We ran transition-state theory on optB88-vdW//r2SCAN+rVV10 on tetrakis(dimethylamido)hafnium adsorbed on a full inhibitor layer of acetic acid (bound by AcOH → C2H3O2* + H*; 3.2 per nm²), less one molecule per cell, on bare C54-phase TiSi2(001) (in-plane cell area 1.57 nm², pressure of the gas 10 Pa) (remark: not checked against measurements; the slab has a lower form; with estimated vibrations) and found that its log10 of the equilibrium site occupancy (fraction of sites) by the intact molecule at 250 °C, neglecting reactions is 0.0.
We ran transition-state theory on optB88-vdW//r2SCAN+rVV10 on MoCl5 adsorbed on hydroxylated hexagonal La2O3(0001), with 10.0 OH per nm² (1.20 nm² cell, gas at 10 Pa) (remark: not checked against measurements; includes a rearrangement of the surface; the slab has a lower form; the surface has many forms, and lower ones may exist) and found that its log10 of the equilibrium site occupancy (fraction of sites) by the intact molecule at 250 °C, neglecting reactions is 0.0.
We ran transition-state theory on ωB97M-V//r2SCAN+rVV10 on H2 adsorbed on β-Si3N4(0001) with 6.0 OH and 6.0 NH per nm², carrying the product of O-H* + Ru(acac)2(CO)2 → O-Ru(acac)(CO)2* + Hacac (1.50 nm² cell, gas at 10 Pa) (remark: not checked against measurements; the precursor's own reaction is doubtful; the slab has a lower form) and found that its log10 of the equilibrium site occupancy (fraction of sites) by the intact molecule at 250 °C, neglecting reactions is -7.6.
We ran transition-state theory on rev-vdW-DF2//r2SCAN+rVV10 on tetrakis(dimethylamido)hafnium adsorbed on a full inhibitor layer of acetone (bound by acetone → C3H5O* + ½ H2; 4.7 per nm²), less one molecule per cell, on clean W(110) (in-plane cell area 1.48 nm², pressure of the gas 10 Pa) (remark: not checked against measurements; with estimated vibrations) and found that its log10 of the equilibrium site occupancy (fraction of sites) by the intact molecule at 250 °C, neglecting reactions is -8.5.
We ran transition-state theory on HSE06-D3(BJ)//r2SCAN+rVV10 on H2 adsorbed on amorphous WO3 with 4.1 OH per nm² (a model of tungsten's native oxide), carrying the product of O-H* + Ru(EtCp)(dmpd) → O-Ru(EtCp)* + Hdmpd (in-plane cell area 1.46 nm², pressure of the gas 10 Pa) (remark: not checked against measurements; one patch of a glass that a learned potential made; the precursor's own reaction is doubtful) and found that its log10 of the equilibrium site occupancy (fraction of sites) by the intact molecule at 250 °C, neglecting reactions is -6.5.
When tricarbonyl(trimethylenemethane)ruthenium adsorbed on a full inhibitor layer of (dimethylamino)trimethylsilane (bound by SiMe3(NMe2) + H* → SiC3H9* + C2H7N; 2.8 per nm²) on (0001) facet of wurtzite-type ZnO bearing 5.6 bridging hydroxyl (OH) groups per square nanometer (in-plane cell area 1.44 nm², pressure of the gas 10 Pa) is calculated with transition-state theory on r2SCAN+rVV10 (remark: not checked against measurements; the polar slab has an unscreened field; with estimated vibrations), the log10 of the equilibrium site occupancy (fraction of sites) by the intact molecule at 250 °C, neglecting reactions is -10.8.
We ran transition-state theory on rev-vdW-DF2//r2SCAN+rVV10 on MoO2Cl2 adsorbed on a full inhibitor layer of butyltrihydroxysilane (bound by Si(nBu)(OH)3 → SiC4H11O3* + ½ H2; 5.2 per nm²) on clean Mo(110) (in-plane cell area 1.54 nm², pressure of the gas 10 Pa) (remark: not checked against measurements; the adsorbed precursor is ionized, so this holds only at about one per cell; the reference layer relaxed to a lower form; with estimated vibrations) and found that its log10 of the equilibrium site occupancy (fraction of sites) by the intact molecule at 400 °C, neglecting reactions is -7.2.
We ran transition-state theory on r2SCAN+rVV10 on tetrakis(dimethylamido)hafnium adsorbed on a full inhibitor layer of acetylacetone (enol) (bound by Hacac + OH* → C5H7O2* + H2O; 2.5 per nm²) on disordered RuO2 layer on Ru(0001), with 3.8 OH per nm² (a model of ruthenium's native oxide) (in-plane cell area 1.57 nm², pressure of the gas 10 Pa) (remark: not checked against measurements; its electronic state is in doubt; one patch of a glass that a learned potential made; with estimated vibrations) and found that its log10 of the equilibrium site occupancy (fraction of sites) by the intact molecule at 250 °C, neglecting reactions is -4.4.
We ran transition-state theory on ωB97M-V//r2SCAN+rVV10 on RuO4 adsorbed on SiO2(101) (α-cristobalite, 4.9 surface Cl/nm²) (in-plane cell area 1.63 nm², pressure of the gas 10 Pa) (remark: not checked against measurements) and found that its log10 of the equilibrium site occupancy (fraction of sites) by the intact molecule at 250 °C, neglecting reactions is -8.2.
We ran transition-state theory on optB88-vdW//r2SCAN+rVV10 on (cyclopentadienyl)tris(dimethylamido)hafnium adsorbed on a full inhibitor layer of octylphosphonic acid (bound by OctPO3H2 → PC8H18O3* + ½ H2; 5.4 per nm²), less one molecule per cell, on clean Cu(111) (in-plane cell area 1.48 nm², pressure of the gas 10 Pa) (remark: not checked against measurements; the reference layer relaxed to a lower form; with estimated vibrations) and found that its log10 of the equilibrium site occupancy (fraction of sites) by the intact molecule at 250 °C, neglecting reactions is -8.2.
We ran transition-state theory on r2SCAN+rVV10 on MoO2Cl2 adsorbed on a full inhibitor layer of 2,2,6,6-tetramethyl-3,5-heptanedione (enol) (bound by Hthd → C11H19O2* + ½ H2; 1.7 per nm²), less one molecule per cell, on TiN(100) (clean surface) (in-plane cell area 1.78 nm², pressure of the gas 10 Pa) (remark: not checked against measurements; its electronic state is in doubt; with estimated vibrations) and found that its log10 of the equilibrium site occupancy (fraction of sites) by the intact molecule at 400 °C, neglecting reactions is 0.0.
We ran transition-state theory on r2SCAN+rVV10 on tricarbonyl(trimethylenemethane)ruthenium adsorbed on a full inhibitor layer of diethyl disulfide (bound by Et2S2 → 2 C2H5S*; 2.5 per nm²), less one molecule per cell, on clean Ru(0001) (in-plane cell area 1.57 nm², pressure of the gas 10 Pa) (remark: not checked against measurements; with estimated vibrations) and found that its log10 of the equilibrium site occupancy (fraction of sites) by the intact molecule at 250 °C, neglecting reactions is 0.0.
When Mo(CO)6 adsorbed on Si0.5Ge0.5(100) terminated with OH on the Si atom and H on the Ge atom of every dimer, on alternate sides of the row (in-plane cell area 1.22 nm², pressure of the gas 10 Pa) is calculated with transition-state theory on HSE06-D3(BJ)//r2SCAN+rVV10 (remark: not checked against measurements; one random arrangement of the alloy), the log10 of the equilibrium site occupancy (fraction of sites) by the intact molecule at 250 °C, neglecting reactions is -7.2.
When tricarbonyl(trimethylenemethane)ruthenium adsorbed on a full inhibitor layer of 3-hexyne (bound by hexyne + H* → C6H11*; 2.8 per nm²), less one molecule per cell, on wurtzite CoO(0001) with 5.7 bridging OH per nm² (a model of cobalt's native oxide) (1.40 nm² cell, gas at 10 Pa) is calculated with transition-state theory on HSE06-D3(BJ)//r2SCAN+rVV10 (remark: not checked against measurements; with estimated vibrations), the log10 of the equilibrium site occupancy (fraction of sites) by the intact molecule at 250 °C, neglecting reactions is -8.0.
When H2 adsorbed on amorphous MoO3 with 4.1 OH per nm² (a model of molybdenum's native oxide), carrying the product of O-H* + Ru(dmpd)2 → O-Ru(dmpd)* + Hdmpd (1.46 nm² cell, gas at 10 Pa) is calculated with transition-state theory on HSE06-D3(BJ)//r2SCAN+rVV10 (remark: not checked against measurements; one patch of a glass that a learned potential made; the precursor's own reaction is doubtful), the log10 of the equilibrium site occupancy (fraction of sites) by the intact molecule at 250 °C, neglecting reactions is -7.6.
We ran transition-state theory on r2SCAN+rVV10 on bis(acetylacetonato)dicarbonylruthenium adsorbed on a-TiO2 slab with 4.1 surface OH per nm² (in-plane cell area 1.46 nm², pressure of the gas 10 Pa) (remark: not checked against measurements; a lower, reacted state exists; one patch of a glass that a learned potential made) and found that its log10 of the equilibrium site occupancy (fraction of sites) by the intact molecule at 250 °C, neglecting reactions is -4.7.
We ran transition-state theory on optB88-vdW//r2SCAN+rVV10 on MoCl5 adsorbed on H-terminated Ge(100)-(2×1), one H per surface dimer atom (in-plane cell area 1.28 nm², pressure of the gas 10 Pa) (remark: not checked against measurements; an electron probably moves on adsorption) and found that its log10 of the equilibrium site occupancy (fraction of sites) by the intact molecule at 250 °C, neglecting reactions is -3.5.
We ran transition-state theory on ωB97M-V//r2SCAN+rVV10 on MoF6 adsorbed on m-HfO2(-111) with surface chlorine in both bridging (6.9 nm⁻²) and terminal (2.3 nm⁻²) positions (in-plane cell area 1.31 nm², pressure of the gas 10 Pa) (remark: not checked against measurements; includes the strain of a crowded layer) and found that its log10 of the equilibrium site occupancy (fraction of sites) by the intact molecule at 250 °C, neglecting reactions is -8.9.
We ran transition-state theory on r2SCAN+rVV10 on MoO2Cl2 adsorbed on a full inhibitor layer of (dimethylamino)trimethylsilane (bound by SiMe3(NMe2) → SiC5H14N* + H*; 2.7 per nm²) on bare CoSi2(111), ending in a Si-Co-Si trilayer (1.10 nm² cell, gas at 10 Pa) (remark: not checked against measurements; it binds more strongly between the inhibitors; rates may be too high at low temperature; with estimated vibrations) and found that its log10 of the equilibrium site occupancy (fraction of sites) by the intact molecule at 400 °C, neglecting reactions is -9.7.
We ran transition-state theory on rev-vdW-DF2//r2SCAN+rVV10 on tricarbonyl(2,3-dimethylbutadiene)ruthenium adsorbed on hydroxylated rutile SnO2(110), with 4.7 terminal OH and 4.7 bridging OH per nm² (1.29 nm² cell, gas at 10 Pa) (remark: not checked against measurements; sensitive to the slab's thickness) and found that its log10 of the equilibrium site occupancy (fraction of sites) by the intact molecule at 250 °C, neglecting reactions is -9.5.
When tricarbonyl(trimethylenemethane)ruthenium adsorbed on a full inhibitor layer of butanethiol (bound by BuSH + NH2* → C4H9S* + NH3; 3.4 per nm²) on Si(100)-2×1 fully covered by H–Si–Si–NH2 dimers with the same orientation along the row (in-plane cell area 1.18 nm², pressure of the gas 10 Pa) is calculated with transition-state theory on rev-vdW-DF2//r2SCAN+rVV10 (remark: not checked against measurements; with estimated vibrations), the log10 of the equilibrium site occupancy (fraction of sites) by the intact molecule at 250 °C, neglecting reactions is -10.5.
We ran transition-state theory on optB88-vdW//r2SCAN+rVV10 on HfCl4 adsorbed on a full inhibitor layer of acetic acid (bound by AcOH + OH* → C2H3O2* + H2O; 4.5 per nm²) on hydroxylated monoclinic ZrO2(-111), with 4.5 bridging OH per nm² (1.33 nm² cell, gas at 10 Pa) (remark: not checked against measurements; the adsorbed precursor has a lower state, perhaps behind a barrier; with estimated vibrations) and found that its log10 of the equilibrium site occupancy (fraction of sites) by the intact molecule at 250 °C, neglecting reactions is 0.0.
We ran transition-state theory on r2SCAN+rVV10 on bis(cyclopentadienyl)cobalt adsorbed on a full inhibitor layer of acetic acid (bound by AcOH → C2H3O2* + ½ H2; 6.8 per nm²) on clean Co(0001) (in-plane cell area 1.47 nm², pressure of the gas 10 Pa) (remark: not checked against measurements; with estimated vibrations) and found that its log10 of the equilibrium site occupancy (fraction of sites) by the intact molecule at 250 °C, neglecting reactions is -9.9.
We ran transition-state theory on HSE06-D3(BJ)//r2SCAN+rVV10 on H2 adsorbed on AlN(0001), with NH2 on three in four of the top Al atoms and NH3 on the rest, carrying the product of N-H* + RuCp2 → N-Ru(C5H5)* + CpH (in-plane cell area 1.00 nm², pressure of the gas 10 Pa) (remark: not checked against measurements; the polar slab has an unscreened field; the reference surface relaxed to a lower form) and found that its log10 of the equilibrium site occupancy (fraction of sites) by the intact molecule at 250 °C, neglecting reactions is -7.4.